{"compound": "Hf3FeRh2", "space_group": "P4/mmm", "system": "+1.2% biaxial strain in the (001) plane", "method": "AM05", "remark": "doubtful", "net magnetic moment μ [μ_B/atom]": 0.13}